{"compound": "BaNdMn2O6", "space_group": "P4/mmm", "method": "r2SCAN meta-GGA", "T_C without 4f moments [K]": 342, "mean-field ordering temperature excluding 4f moments [K]": 411, "Weiss constant θ without 4f-electron moments [K]": 411, "magnon band width [meV]": 102, "quadratic spin-wave dispersion coefficient [meV Å²]": 343, "exchange stiffness parameter [pJ/m]": 8.2}